[r²SCAN] Zr2MgCaN4 [R3m] (remark: without LO-TO splitting): highest optical phonon frequency at Γ = 747 1/cm
[r²SCAN] BaSn2Te2S [Imm2] (remark: without LO-TO splitting): highest optical phonon frequency at Γ = 158 1/cm